Simulation summary

Si (silicon), Pt_Si–C_i pair, charge +1, spin 1/2, about Cs symmetry, nucleus: Si with 1 C at 1.81 Å and 3 Si at 2.34 to 2.39 Å, 1.81 Å from the atom with the most spin by DD-PBE0 on HSE06 geometries -> spin-up minus spin-down electron count in the atom's Voronoi cell 0.017 electrons